First-principles data

double perovskite Pb2FeMoO6, on the lattice of Ba2FeMoO6 by DFT-r2SCAN => electronic DOS in a window of about ±0.2 eV centered on the Fermi energy 0.205 states/eV per atom, spin polarisation of the electronic states near the Fermi level -100 %, largest single-site spin moment (m_max) 3.941 Bohr magnetons
orthorhombic ordered Cr2Al0.5Ga0.5 (No. 65) by DFT-PBEsol => electronic DOS in a window of about ±0.2 eV centered on the Fermi energy 0.852 states/eV per atom
tetragonal Sr3Mg4Y (No. 123) by PBEsol+U => electronic DOS in a window of about ±0.2 eV centered on the Fermi energy 0.929 states/eV per atom
cubic SmIr3B (No. 221), +1.5% biaxial strain in the (001) plane by DFT-r2SCAN (remark: doubtful: the cells may be in different spin or electronic states, so their differences needn't come from the stated change) => electronic DOS in a window of about ±0.2 eV centered on the Fermi energy 0.939 states/eV per atom, spin polarisation of the electronic states near the Fermi level 43.12 %, largest single-site spin moment (m_max) 5.006 Bohr magnetons, E_strain -29.37 meV atom⁻¹
rhombohedral Cu2Te3 (No. 166) by LDA (VWN) => electronic DOS in a window of about ±0.2 eV centered on the Fermi energy 0.560 states/eV per atom
orthorhombic HfZrCuAgSn4 (No. 25) by DFT (LDA) => electronic DOS in a window of about ±0.2 eV centered on the Fermi energy 0.486 states/eV per atom
hexagonal MoS2 (No. 186) by BEEF-vdW => electronic DOS in a window of about ±0.2 eV centered on the Fermi energy 0.492 states/eV per atom
rutile TaO2 by DFT-HSE06 => electronic DOS in a window of about ±0.2 eV centered on the Fermi energy 0.193 states/eV per atom